Relaxed structures from a DFT study of a Si dangling bond (backed by three Si) near the interface of HfSiO4 on Si(001)

They can include metastable forms and reference structures, such as a clean host or a free molecule. Learned potentials proposed many of the starting structures, and made any amorphous part.

A reaction's end (H5Hf19O88Si123, charge -1), relaxed in r2SCAN:
235
Lattice="10.8885 0 0 0 10.8885 0 -1.2979 0.0441 32.6726" pbc="T T T"
O 1.195 3.933 0.075
O 3.595 6.822 0.075
O 9.252 1.442 0.159
Si 7.526 8.543 0.332
Si 0.248 5.228 0.458
Si 4.85 5.803 0.467
Si 5.667 10.105 0.455
Si 8.09 2.495 0.635
Si 10.315 0.314 0.708
Si 2.561 7.933 0.743
Si 2.275 2.888 0.765
Si 6.452 1.202 1.729
Si 9.309 4.191 1.729
Si 6.491 6.964 1.755
Si 9.097 9.524 1.83
Si 3.844 4.163 1.909
Si 3.85 9.523 1.885
Si 1.029 1.398 2.04
Si 1.091 6.737 2.06
Si 5.193 2.677 3.132
Si 7.861 5.517 3.065
Si 7.847 0.019 3.25
Si 10.526 8.198 3.193
Si 2.459 10.882 3.235
Si 10.566 2.843 3.279
Si 5.123 8.128 3.287
Si 2.496 5.437 3.385
Si 6.552 4.098 4.479
Si 9.182 6.824 4.547
Si 3.802 1.391 4.568
Si 9.198 1.427 4.588
Si 1.056 9.526 4.559
Si 6.491 9.537 4.605
Si 1.066 4.104 4.674
Si 3.807 6.832 4.708
Si 5.14 0.026 5.95
Si 10.594 0.039 5.906
Si 7.865 2.784 5.942
Si 5.205 5.427 5.938
Si 10.562 5.496 5.948
Si 2.434 2.715 5.972
Si 2.401 8.204 5.983
Si 7.855 8.175 5.952
Si 1.061 1.36 7.326
Si 6.509 1.401 7.291
Si 3.811 4.096 7.296
Si 9.225 4.124 7.326
Si 1.036 6.842 7.317
Si 6.521 6.805 7.337
Si 3.776 9.566 7.333
Si 9.238 9.557 7.274
Si 7.872 0.023 8.633
Si 2.431 5.472 8.633
Si 2.421 0.023 8.709
Si -0.297 2.746 8.674
Si 5.161 2.75 8.664
Si 7.88 5.466 8.716
Si -0.307 8.21 8.665
Si 5.142 8.183 8.681
Si 3.814 1.403 10.029
Si 9.206 1.375 10.019
Si 1.094 4.117 10.015
Si 3.762 6.82 10.036
Si 9.241 6.858 10.046
Si 6.53 9.554 10.025
Si 6.5 4.097 10.061
Si 1.054 9.531 10.053
Si 5.175 0.039 11.38
Si 7.841 2.705 11.414
Si 2.484 2.786 11.38
Si -0.262 5.493 11.366
Si 5.131 5.476 11.403
Si 2.412 8.17 11.426
Si 7.875 8.197 11.418
Si -0.327 10.899 11.373
Si 1.095 1.383 12.627
Si 9.239 4.12 12.659
Si 3.823 9.56 12.717
Si 6.48 1.358 12.842
Si 3.821 4.127 12.825
Si 1.061 6.809 12.822
Si 6.486 6.835 12.763
Si 9.223 9.563 12.798
Si -0.236 2.761 13.927
Si 2.433 0.046 14.002
Si 7.847 5.405 14.042
Si 5.161 8.25 14.141
Si 5.146 2.75 14.238
Si 2.461 5.48 14.204
Si -0.329 8.179 14.164
Si 7.841 10.869 14.21
Si 9.312 1.454 15.293
Si 1.049 4.04 15.419
Si 9.082 6.827 15.434
Si 1.145 9.569 15.403
Si 3.661 1.383 15.506
Si 6.598 4.078 15.577
Si 3.85 6.876 15.552
Si 6.516 9.499 15.688
Si -0.135 0.201 16.607
Si -0.504 5.306 16.585
Si 5.619 5.88 16.716
Si 8.354 2.971 16.796
Si 2.731 8.532 16.824
Si 4.892 10.795 16.825
Si 2.009 2.448 16.889
Si 7.317 7.548 16.892
O 9.356 4.207 17.255
O 0.894 1.279 17.378
O 3.843 9.646 17.532
H 9.974 10.344 17.626
O 0.319 6.183 17.678
O 5.353 0.824 18.113
O 8.203 2.045 18.103
H 5.246 5.524 18.107
O 2.066 8.214 18.289
O 2.375 2.984 18.373
O 7.625 7.539 18.508
Hf 0.579 7.167 19.316
O 3.149 0.646 19.624
Si 4.782 1.002 19.61
O -0.312 0.452 19.839
O 9.912 8.565 19.775
Hf 3.192 9.418 19.895
Hf 8.839 1.722 19.957
Hf 1.515 2.099 19.984
O 9.808 5.886 20.011
O -0.117 3.265 20.148
O 4.152 7.734 20.084
O 5.089 2.449 20.236
O 7.511 0.386 20.3
O 4.334 5.047 20.258
O 1.945 6.252 20.326
O 8.319 3.638 20.447
Hf 8.237 7.29 20.372
O 1.27 9.216 20.352
Si -0.231 9.844 20.513
O 5.202 10.54 20.474
Si 9.708 4.389 20.723
Si 3.517 6.373 20.738
Si 4.242 3.621 21.018
O 2.7 3.173 21.096
O 7.601 8.991 21.276
Si 6.623 10.366 21.445
O 7.045 6.227 21.662
O 1.389 0.95 21.888
O 9.336 1.664 22.103
O 3.175 9.766 22.054
O -0.629 9.907 22.073
O 9.952 4.731 22.298
O 3.626 6.58 22.316
O 9.297 7.362 22.349
O 4.904 3.883 22.509
O 5.741 9.251 22.609
Si 2.67 0.301 22.719
O 6.917 0.578 22.652
O 3.836 1.362 22.921
Si 8.027 1.674 23.123
Si 9.662 6.037 23.225
Hf 7.35 8.008 23.204
Hf -0.178 0.393 23.325
Hf 6.551 5.04 23.348
Hf 4.136 8.2 23.333
O 7.351 3.118 23.371
O 5.74 6.972 23.908
O 2.092 7.996 24.024
O 8.253 5.906 24.062
O 1.855 10.903 24.105
Hf 4.571 2.686 24.216
O 0.054 6.184 24.173
O 8.912 1 24.351
O 7.849 9.149 24.662
Si 1.349 6.821 24.882
O 5.675 1.302 25.018
O -0.232 10.02 24.953
O 5.624 4.385 25.171
O 2.449 5.667 25.208
O 3.993 9.228 25.158
O 3.004 3.117 25.332
Hf 1.764 9.43 25.738
Hf 8.873 10.324 25.808
Si 2.532 4.397 26.214
O 0.96 7.68 26.197
Si 5.914 1.1 26.584
Si 4.532 9.274 26.696
O 7.457 0.694 26.908
O -1.035 1.191 26.942
O 1.071 4.291 26.932
O 5.657 8.169 27.059
O 5.064 10.736 27.093
Hf 5.713 4.43 27.24
O 1.225 10.664 27.191
O 5.616 2.498 27.298
O 3.594 4.617 27.445
O 8.996 9.173 27.407
O 3.147 9.095 27.495
O 7.638 4.726 27.734
Si 0.231 0.795 27.818
O 1.154 2.032 28.4
O 5.189 6.159 28.648
Si 5.805 7.664 28.625
Hf 8.437 1.121 28.664
Hf 0.621 4.118 28.788
O 9.597 3.232 28.881
Si 8.482 8.903 28.912
Si 8.669 4.624 28.983
O -0.902 5.635 29.044
O 7.389 7.695 28.987
O 3.541 0.839 29.116
O -0.571 0.306 29.172
O 7.852 10.294 29.441
O 5.277 3.834 29.533
Si 2.312 1.707 29.606
O 1.64 5.736 29.64
O 4.905 8.591 29.568
O 7.22 2.142 29.732
Hf 3.689 5.062 29.733
Hf 3.332 9.768 29.714
O -1.094 8.523 29.842
O 2.425 3.323 29.905
O 1.583 8.78 29.893
O 7.748 4.593 30.327
Si 6.578 3.437 30.425
Hf 0.195 7.042 30.411
O 1.547 0.706 30.63
Hf 0.186 10.119 30.768
H 6.239 0.047 30.978
H 5.718 0.569 31.062
O 3.98 5.39 31.608
O 3.686 10.135 31.629
O -0.917 6.098 31.72
O 6.136 3.195 31.946
O -1.078 10.795 32.041
O 0.427 8.446 32.067
H 1.693 2.24 32.347

A reaction's end (H5Hf19O88Si123, charge -1), relaxed in r2SCAN:
235
Lattice="10.8885 0 0 0 10.8885 0 -1.2979 0.0441 32.6726" pbc="T T T"
O 3.558 6.832 0.034
O 1.105 3.911 0.117
O 9.265 1.51 0.184
H 8.063 5.498 0.213
Si 0.202 5.247 0.442
Si 4.803 5.802 0.441
Si 5.625 10.281 0.482
Si 8.052 2.546 0.566
Si 10.36 0.409 0.715
Si 2.533 7.936 0.74
Si 7.406 8.67 0.653
Si 2.213 2.886 0.788
Si 8.899 4.644 1.175
Si 6.496 1.271 1.793
Si 6.392 6.92 1.825
Si 3.815 4.165 1.893
Si 3.817 9.558 1.864
Si 9.187 9.599 1.875
Si 0.992 1.458 2.138
Si 1.086 6.716 2.067
Si 5.175 2.706 3.15
Si 7.848 5.534 3.084
Si 2.445 0.016 3.24
Si 10.458 2.956 3.215
Si 10.554 8.188 3.217
Si 7.875 0.053 3.303
Si 5.08 8.191 3.302
Si 2.481 5.42 3.404
Si 6.575 4.086 4.492
Si 3.806 1.391 4.582
Si 9.281 1.452 4.594
Si 9.198 6.814 4.559
Si 1.079 9.524 4.58
Si 6.505 9.545 4.623
Si 1.047 4.045 4.662
Si 3.808 6.824 4.705
Si 10.607 0.026 5.927
Si 7.891 2.756 5.943
Si 5.224 5.427 5.939
Si 10.591 5.476 5.945
Si 5.153 0.033 5.964
Si 2.447 2.72 5.985
Si 2.416 8.191 5.998
Si 7.869 8.166 5.961
Si 1.08 1.353 7.334
Si 6.527 1.399 7.304
Si 3.832 4.091 7.303
Si 9.239 4.117 7.324
Si 1.047 6.826 7.325
Si 6.533 6.799 7.344
Si 9.256 9.543 7.288
Si 3.79 9.562 7.34
Si 7.887 0.012 8.64
Si 2.448 5.462 8.638
Si 2.434 0.017 8.718
Si -0.284 2.74 8.677
Si 5.181 2.75 8.674
Si 7.895 5.456 8.718
Si -0.294 8.193 8.675
Si 5.155 8.178 8.687
Si 3.831 1.397 10.033
Si 9.221 1.368 10.023
Si 1.109 4.107 10.018
Si 3.775 6.813 10.04
Si 6.546 9.545 10.032
Si 6.518 4.09 10.071
Si 9.256 6.843 10.053
Si 1.067 9.521 10.058
Si 5.19 0.032 11.384
Si 7.857 2.696 11.42
Si 2.498 2.776 11.384
Si -0.247 5.481 11.373
Si 5.145 5.469 11.407
Si 2.425 8.161 11.43
Si 7.89 8.186 11.424
Si -0.313 10.891 11.376
Si 1.109 1.374 12.63
Si 9.254 4.108 12.665
Si 3.836 9.552 12.719
Si 6.494 1.35 12.847
Si 3.834 4.118 12.827
Si 1.074 6.8 12.825
Si 6.499 6.827 12.767
Si 9.236 9.555 12.802
Si -0.222 2.75 13.93
Si 2.446 0.036 14.004
Si 7.86 5.396 14.043
Si 5.173 8.242 14.143
Si 5.158 2.741 14.24
Si 2.474 5.471 14.206
Si -0.316 8.171 14.167
Si 7.856 10.861 14.213
Si 9.326 1.445 15.298
Si 1.061 4.031 15.421
Si 9.094 6.818 15.435
Si 1.158 9.562 15.406
Si 3.672 1.374 15.506
Si 6.609 4.07 15.577
Si 3.862 6.867 15.553
Si 6.528 9.491 15.688
Si -0.12 0.193 16.613
Si -0.493 5.296 16.585
Si 5.63 5.871 16.717
Si 8.365 2.964 16.795
Si 2.743 8.522 16.824
Si 4.903 10.785 16.825
Si 2.022 2.441 16.889
Si 7.327 7.539 16.889
O 9.368 4.199 17.256
O 0.907 1.273 17.388
O 3.855 9.636 17.535
H 9.988 10.334 17.629
O 0.331 6.173 17.677
O 5.362 0.817 18.111
O 8.209 2.039 18.102
H 5.259 5.519 18.11
O 2.078 8.203 18.289
O 2.389 2.979 18.372
O 7.633 7.53 18.504
Hf 0.586 7.159 19.314
O 3.155 0.636 19.62
Si 4.787 0.994 19.607
O -0.308 0.443 19.837
O 9.918 8.556 19.771
Hf 3.2 9.408 19.888
Hf 8.844 1.715 19.954
Hf 1.52 2.088 19.973
O 9.815 5.877 20.008
O -0.112 3.255 20.143
O 4.159 7.723 20.088
O 5.093 2.439 20.235
O 7.517 0.376 20.295
O 4.337 5.036 20.259
O 1.95 6.243 20.327
O 1.276 9.209 20.346
O 8.325 3.63 20.449
Hf 8.242 7.279 20.366
Si -0.225 9.835 20.508
O 5.208 10.53 20.47
Si 9.716 4.38 20.721
Si 3.521 6.362 20.738
Si 4.242 3.608 21.016
O 2.7 3.161 21.09
O 7.602 8.98 21.27
Si 6.628 10.356 21.439
O 7.045 6.219 21.656
O 1.392 0.939 21.883
O 9.345 1.654 22.101
O 3.18 9.758 22.05
O -0.624 9.896 22.069
O 9.963 4.723 22.296
O 3.628 6.568 22.317
O 9.297 7.352 22.344
O 4.904 3.868 22.507
O 6.926 0.565 22.646
O 5.743 9.242 22.607
Si 2.676 0.294 22.711
O 3.839 1.358 22.913
Si 8.033 1.662 23.118
Si 9.661 6.028 23.221
Hf 7.348 7.994 23.194
Hf -0.17 0.383 23.316
Hf 6.551 5.026 23.338
Hf 4.137 8.19 23.328
O 7.357 3.107 23.367
O 5.74 6.962 23.902
O 2.088 7.99 24.015
O 8.251 5.892 24.054
O 1.864 10.894 24.099
Hf 4.572 2.675 24.218
O 0.043 6.188 24.18
O 8.918 0.984 24.345
O 7.855 9.128 24.656
Si 1.347 6.817 24.876
O -0.221 10.005 24.946
O 5.678 1.272 24.991
O 5.62 4.38 25.155
O 2.438 5.653 25.19
O 3.99 9.202 25.169
O 2.999 3.106 25.331
Hf 1.774 9.424 25.729
Hf 8.88 10.306 25.793
Si 2.52 4.39 26.203
O 0.977 7.673 26.199
Si 5.92 1.085 26.559
Si 4.539 9.262 26.702
O 7.461 0.677 26.889
O -1.026 1.165 26.93
O 1.061 4.282 26.927
O 5.672 8.165 27.069
O 5.072 10.727 27.085
O 5.6 2.494 27.24
Hf 5.701 4.423 27.228
O 1.252 10.667 27.177
O 3.585 4.633 27.428
O 8.996 9.166 27.404
O 3.165 9.093 27.521
Si 0.243 0.782 27.807
O 7.619 4.703 27.752
O 1.147 2.028 28.396
Hf 8.443 1.078 28.644
Si 5.816 7.664 28.634
O 5.183 6.167 28.658
Hf 0.599 4.106 28.781
O 9.575 3.178 28.883
Si 8.499 8.884 28.912
Si 8.643 4.565 29.004
O 7.403 7.676 29.001
O 3.549 0.867 29.073
O -0.93 5.583 29.07
O -0.549 0.281 29.16
O 5.236 3.815 29.46
O 7.868 10.263 29.462
Si 2.319 1.717 29.591
O 7.129 2.049 29.632
O 1.637 5.739 29.6
O 4.935 8.605 29.585
Hf 3.675 5.072 29.708
Hf 3.373 9.808 29.706
O -1.061 8.513 29.825
O 2.409 3.331 29.899
O 1.642 8.806 29.952
O 7.704 4.466 30.338
Si 6.502 3.33 30.357
Hf 0.231 7.051 30.412
O 1.585 0.696 30.622
Hf 0.196 10.134 30.776
O 3.967 5.406 31.589
O 3.858 10.288 31.588
O -0.851 6.106 31.706
O 5.984 2.964 31.823
H 6.503 8.308 31.949
O -1.05 10.868 32.043
O 0.393 8.47 32.076
H 1.604 2.239 32.35

A reaction's end (H5Hf19O88Si123, charge -1), relaxed in r2SCAN:
235
Lattice="10.8885 0 0 0 10.8885 0 -1.2979 0.0441 32.6726" pbc="T T T"
O 9.249 1.433 0.146
O 1.219 3.946 0.078
O 3.599 6.834 0.069
Si 7.515 8.629 0.368
Si 0.256 5.226 0.469
Si 4.859 5.818 0.457
Si 5.693 10.193 0.455
Si 8.1 2.496 0.635
Si 10.332 0.327 0.705
Si 2.563 7.943 0.739
Si 2.295 2.897 0.769
Si 9.321 4.193 1.731
Si 6.495 6.995 1.746
Si 6.47 1.236 1.762
Si 3.855 9.56 1.849
Si 9.119 9.552 1.849
Si 3.858 4.183 1.91
Si 1.035 1.417 2.041
Si 1.099 6.748 2.062
Si 5.201 2.706 3.147
Si 7.867 5.537 3.053
Si 2.463 0.007 3.226
Si 10.537 8.209 3.201
Si 7.862 0.038 3.268
Si 10.572 2.852 3.288
Si 5.125 8.162 3.265
Si 2.503 5.449 3.387
Si 6.564 4.124 4.484
Si 9.186 6.835 4.547
Si 3.805 1.404 4.566
Si 9.209 1.443 4.605
Si 1.066 9.543 4.561
Si 6.494 9.551 4.604
Si 1.073 4.116 4.677
Si 3.817 6.858 4.696
Si 5.144 0.041 5.949
Si 10.603 0.05 5.914
Si 7.872 2.803 5.948
Si 5.211 5.451 5.935
Si 10.567 5.508 5.95
Si 2.439 2.726 5.974
Si 2.409 8.217 5.983
Si 7.857 8.186 5.95
Si 1.068 1.372 7.331
Si 6.513 1.416 7.291
Si 3.817 4.112 7.292
Si 9.231 4.139 7.332
Si 6.525 6.819 7.34
Si 1.042 6.855 7.316
Si 3.782 9.579 7.335
Si 9.242 9.568 7.275
Si 7.875 0.034 8.632
Si 2.435 5.483 8.631
Si 2.426 0.034 8.713
Si -0.293 2.757 8.678
Si 5.165 2.764 8.663
Si 7.884 5.479 8.72
Si -0.304 8.22 8.665
Si 5.145 8.195 8.683
Si 3.818 1.416 10.03
Si 9.209 1.385 10.02
Si 1.099 4.128 10.016
Si 3.764 6.83 10.036
Si 9.245 6.869 10.047
Si 6.534 9.566 10.027
Si 6.503 4.107 10.062
Si 1.057 9.541 10.054
Si -0.325 0.019 11.373
Si 5.177 0.05 11.381
Si 7.842 2.713 11.415
Si 2.486 2.795 11.381
Si -0.26 5.502 11.367
Si 5.132 5.484 11.403
Si 2.413 8.178 11.427
Si 7.878 8.207 11.419
Si 1.097 1.391 12.628
Si 9.241 4.127 12.66
Si 3.824 9.569 12.716
Si 6.481 1.367 12.844
Si 3.823 4.134 12.826
Si 1.062 6.816 12.823
Si 6.487 6.843 12.763
Si 9.224 9.571 12.8
Si -0.235 2.767 13.927
Si 2.434 0.052 14.003
Si 7.847 5.411 14.041
Si 5.162 8.257 14.141
Si 5.146 2.756 14.24
Si 2.461 5.485 14.204
Si -0.329 8.185 14.165
Si 7.842 10.876 14.211
Si 9.313 1.46 15.294
Si 1.05 4.044 15.421
Si 9.082 6.831 15.434
Si 1.146 9.574 15.404
Si 3.661 1.387 15.508
Si 3.85 6.881 15.55
Si 6.598 4.083 15.578
Si 6.517 9.504 15.688
Si -0.135 0.204 16.608
Si -0.505 5.308 16.584
Si 5.618 5.885 16.715
Si 8.354 2.974 16.798
Si 2.731 8.534 16.824
Si 4.891 10.796 16.826
Si 2.008 2.451 16.892
Si 7.317 7.551 16.892
O 9.355 4.211 17.256
O 0.892 1.282 17.381
O 3.843 9.645 17.532
H 9.971 10.347 17.624
O 0.317 6.186 17.675
O 5.351 0.823 18.114
O 8.203 2.046 18.103
H 5.243 5.531 18.107
O 2.067 8.212 18.289
O 2.374 2.983 18.377
O 7.623 7.537 18.507
Hf 0.576 7.165 19.316
O 3.144 0.64 19.624
Si 4.776 0.997 19.611
O -0.317 0.446 19.84
O 9.907 8.56 19.774
Hf 3.19 9.412 19.896
Hf 8.833 1.717 19.959
Hf 1.51 2.092 19.984
O 9.806 5.88 20.009
O -0.122 3.257 20.147
O 4.149 7.726 20.087
O 5.084 2.442 20.239
O 7.505 0.379 20.299
O 4.328 5.038 20.258
O 1.941 6.246 20.323
O 8.315 3.633 20.448
Hf 8.233 7.282 20.371
O 1.265 9.21 20.351
Si -0.236 9.838 20.514
O 5.196 10.532 20.472
Si 9.705 4.383 20.722
Si 3.511 6.364 20.737
Si 4.235 3.613 21.019
O 2.693 3.166 21.098
O 7.595 8.983 21.275
Si 6.617 10.357 21.444
O 7.039 6.217 21.659
O 1.383 0.941 21.89
O 9.33 1.655 22.104
O 3.168 9.757 22.055
O -0.635 9.898 22.073
O 9.95 4.724 22.297
O 3.617 6.567 22.317
O 9.29 7.354 22.349
O 4.897 3.873 22.509
O 5.733 9.24 22.606
Si 2.664 0.292 22.721
O 6.911 0.567 22.652
O 3.832 1.351 22.918
Si 8.021 1.662 23.125
Si 9.655 6.028 23.224
Hf 7.342 7.998 23.201
Hf -0.183 0.382 23.327
Hf 6.544 5.029 23.344
Hf 4.128 8.188 23.331
O 7.342 3.105 23.372
O 5.732 6.96 23.904
O 2.084 7.984 24.023
O 8.245 5.895 24.059
O 1.852 10.892 24.108
Hf 4.569 2.672 24.215
O 0.043 6.177 24.177
O 8.906 0.985 24.352
O 7.839 9.136 24.66
Si 1.342 6.809 24.881
O 5.669 1.281 25.015
O -0.237 10.005 24.951
O 5.616 4.373 25.168
O 2.438 5.65 25.203
O 3.989 9.204 25.16
O 3 3.102 25.329
Hf 1.762 9.416 25.741
Hf 8.869 10.307 25.809
Si 2.522 4.381 26.21
O 0.959 7.666 26.2
Si 5.907 1.079 26.581
Si 4.529 9.249 26.698
O 7.447 0.67 26.912
O -1.051 1.156 26.944
O 1.063 4.272 26.93
O 5.654 8.143 27.062
O 5.063 10.711 27.091
Hf 5.703 4.411 27.233
O 1.212 10.637 27.199
O 5.607 2.48 27.288
O 3.585 4.607 27.44
O 8.986 9.148 27.404
O 3.145 9.082 27.5
O 7.63 4.698 27.719
Si 0.215 0.77 27.821
O 1.137 2.011 28.395
Si 5.805 7.639 28.627
Hf 8.414 1.076 28.677
O 5.189 6.133 28.652
Hf 0.605 4.091 28.784
O 9.578 3.181 28.863
Si 8.482 8.867 28.91
Si 8.657 4.572 28.967
O 7.392 7.656 28.988
O 3.535 0.839 29.071
O -0.919 5.587 29.052
O -0.581 0.283 29.178
O 5.254 3.798 29.529
O 7.845 10.247 29.454
Si 2.309 1.692 29.588
O 1.625 5.714 29.637
O 4.908 8.57 29.57
Hf 3.679 5.044 29.726
Hf 3.359 9.78 29.715
O 7.15 2.038 29.755
O -1.077 8.494 29.823
O 2.411 3.306 29.895
O 1.623 8.778 29.935
O 7.738 4.494 30.303
Si 6.546 3.366 30.416
Hf 0.191 7.017 30.424
O 1.563 0.682 30.619
Hf 0.193 10.101 30.763
O 3.967 5.39 31.598
O 3.818 10.262 31.587
O -0.938 6.087 31.722
O 6.113 3.162 31.947
O -1.052 10.798 32.047
O 0.403 8.426 32.067
H 6.917 5.63 32.22
H 6.813 6.37 32.168
H 1.706 2.241 32.35

A reaction's end (H5Hf19O88Si123, charge -1), relaxed in HSE06:
235
Lattice="10.8885 0 0 0 10.8885 0 -1.2979 0.0441 32.6726" pbc="T T T"
O 3.563 6.833 0.068
O 9.271 1.51 0.215
O 1.092 3.91 0.159
H 8.048 5.511 0.232
Si 0.196 5.248 0.468
Si 4.801 5.798 0.459
Si 5.621 10.277 0.507
Si 8.057 2.544 0.581
Si 10.359 0.405 0.743
Si 7.401 8.672 0.686
Si 2.204 2.888 0.816
Si 2.531 7.933 0.757
Si 8.886 4.653 1.185
Si 6.498 1.27 1.807
Si 6.393 6.913 1.845
Si 3.811 4.166 1.914
Si 3.815 9.554 1.886
Si 9.181 9.602 1.903
Si 1.083 6.718 2.087
Si 0.989 1.456 2.165
Si 7.849 5.53 3.101
Si 5.175 2.704 3.161
Si 10.448 2.963 3.223
Si 10.552 8.189 3.235
Si 2.445 0.013 3.258
Si 7.871 0.057 3.323
Si 5.079 8.185 3.315
Si 2.478 5.42 3.421
Si 6.574 4.082 4.502
Si 3.807 1.389 4.593
Si 9.282 1.454 4.606
Si 9.198 6.811 4.572
Si 1.079 9.522 4.594
Si 6.503 9.542 4.633
Si 1.044 4.039 4.672
Si 3.807 6.822 4.718
Si 10.607 0.026 5.934
Si 5.225 5.424 5.944
Si 5.152 0.03 5.972
Si 2.446 2.717 5.991
Si 7.891 2.755 5.952
Si 10.592 5.473 5.953
Si 2.416 8.19 6.007
Si 7.868 8.164 5.968
Si 1.08 1.351 7.338
Si 6.526 1.397 7.308
Si 3.831 4.09 7.305
Si 9.239 4.116 7.328
Si 1.046 6.824 7.329
Si 6.532 6.797 7.348
Si 9.255 9.542 7.291
Si 3.789 9.561 7.346
Si 7.887 0.011 8.639
Si 2.449 5.461 8.637
Si 2.433 0.016 8.72
Si -0.284 2.738 8.676
Si 5.18 2.748 8.673
Si 7.895 5.455 8.719
Si -0.294 8.193 8.675
Si 5.155 8.176 8.687
Si 3.83 1.397 10.029
Si 9.221 1.367 10.019
Si 1.11 4.105 10.013
Si 3.775 6.811 10.037
Si 9.256 6.843 10.049
Si 6.547 9.543 10.027
Si 6.518 4.089 10.067
Si 1.066 9.52 10.056
Si 5.191 0.031 11.373
Si 7.857 2.693 11.413
Si 2.498 2.776 11.377
Si -0.246 5.478 11.361
Si 5.145 5.468 11.399
Si 2.426 8.16 11.423
Si 7.89 8.185 11.416
Si -0.314 10.89 11.369
Si 1.109 1.373 12.62
Si 9.255 4.108 12.651
Si 3.839 9.552 12.705
Si 6.493 1.347 12.835
Si 3.836 4.117 12.817
Si 1.075 6.795 12.812
Si 6.499 6.826 12.756
Si 9.235 9.553 12.791
Si -0.224 2.751 13.915
Si 2.452 0.037 13.987
Si 7.861 5.395 14.027
Si -0.315 8.166 14.146
Si 5.176 8.242 14.127
Si 5.161 2.741 14.226
Si 2.476 5.471 14.191
Si 7.85 10.856 14.199
Si 9.319 1.443 15.275
Si 1.063 4.031 15.402
Si 9.095 6.817 15.414
Si 1.162 9.555 15.376
Si 3.677 1.375 15.49
Si 3.868 6.87 15.531
Si 6.615 4.069 15.558
Si 6.526 9.485 15.675
Si -0.121 0.185 16.571
Si -0.492 5.297 16.561
Si 5.637 5.873 16.69
Si 8.368 2.961 16.779
Si 2.747 8.525 16.804
Si 4.902 10.785 16.813
Si 2.016 2.433 16.864
Si 7.334 7.537 16.873
O 9.37 4.197 17.221
O 0.91 1.258 17.329
O 3.85 9.64 17.515
H 10 10.33 17.598
O 0.318 6.172 17.662
O 5.359 0.809 18.103
O 8.221 2.051 18.095
H 5.256 5.514 18.078
O 2.083 8.201 18.265
O 2.367 2.96 18.352
O 7.647 7.525 18.486
Hf 0.598 7.158 19.292
O 3.165 0.641 19.62
Si 4.795 0.996 19.601
O -0.309 0.442 19.823
O 9.932 8.552 19.762
Hf 8.847 1.718 19.948
Hf 3.209 9.413 19.877
Hf 1.535 2.099 19.98
O 9.826 5.878 20.005
O -0.103 3.254 20.149
O 4.162 7.728 20.064
O 5.098 2.444 20.222
O 7.516 0.387 20.295
O 4.353 5.045 20.258
O 1.965 6.248 20.303
O 1.285 9.214 20.32
O 8.342 3.634 20.445
Hf 8.252 7.282 20.353
Si -0.215 9.836 20.492
O 5.214 10.536 20.465
Si 9.729 4.383 20.719
Si 3.53 6.372 20.722
Si 4.259 3.616 21.01
O 2.719 3.174 21.082
O 7.603 8.98 21.257
Si 6.635 10.358 21.433
O 7.064 6.226 21.655
O 1.398 0.945 21.877
O 3.185 9.765 22.044
O 9.346 1.648 22.097
O -0.605 9.896 22.051
O 9.973 4.73 22.291
O 3.631 6.595 22.297
O 9.302 7.355 22.334
O 4.918 3.867 22.501
O 6.937 0.559 22.646
O 5.752 9.243 22.601
Si 2.677 0.296 22.706
O 3.828 1.364 22.924
Si 8.039 1.658 23.116
Si 9.669 6.035 23.21
Hf 7.356 7.995 23.181
Hf -0.169 0.379 23.307
Hf 6.567 5.024 23.336
Hf 4.146 8.197 23.331
O 7.367 3.102 23.362
O 5.748 6.961 23.886
O 8.263 5.896 24.046
O 2.103 7.986 24.026
O 1.857 10.89 24.085
Hf 4.569 2.685 24.218
O 0.05 6.196 24.166
O 8.926 0.981 24.34
O 7.875 9.114 24.652
Si 1.346 6.82 24.878
O -0.223 10.014 24.94
O 5.669 1.285 24.996
O 5.631 4.38 25.151
O 2.427 5.655 25.207
O 3.984 9.206 25.177
O 3.003 3.119 25.334
Hf 1.766 9.429 25.725
Hf 8.878 10.302 25.792
Si 2.52 4.391 26.214
O 0.964 7.682 26.19
Si 5.917 1.089 26.559
Si 4.523 9.274 26.713
O 7.454 0.668 26.887
O -1.038 1.161 26.945
O 1.069 4.271 26.943
O 5.648 8.173 27.081
O 5.061 10.738 27.084
O 5.613 2.498 27.243
Hf 5.703 4.424 27.233
O 1.239 10.681 27.163
O 3.59 4.633 27.433
O 8.991 9.174 27.414
O 3.15 9.112 27.526
Si 0.234 0.779 27.816
O 7.618 4.707 27.761
O 1.133 2.021 28.415
Hf 8.436 1.073 28.646
Si 5.799 7.668 28.641
O 5.174 6.168 28.665
Hf 0.592 4.101 28.791
O 9.569 3.177 28.883
Si 8.491 8.886 28.917
Si 8.639 4.559 29.01
O 7.385 7.69 29.001
O 3.529 0.86 29.1
O -0.934 5.572 29.087
O -0.556 0.275 29.167
O 5.24 3.82 29.474
O 7.867 10.264 29.471
Si 2.3 1.71 29.61
O 7.13 2.051 29.634
O 1.628 5.73 29.616
O 4.915 8.598 29.595
Hf 3.67 5.063 29.724
Hf 3.362 9.808 29.736
O -1.075 8.506 29.836
O 2.397 3.325 29.904
O 1.626 8.814 29.965
O 7.704 4.461 30.343
Si 6.505 3.326 30.364
Hf 0.218 7.045 30.427
O 1.567 0.694 30.641
Hf 0.178 10.129 30.792
O 3.95 5.4 31.605
O 3.852 10.282 31.616
O -0.846 6.1 31.73
O 6 2.957 31.833
H 6.503 8.318 31.982
O 0.398 8.462 32.086
O -1.056 10.853 32.074
H 1.586 2.25 32.367
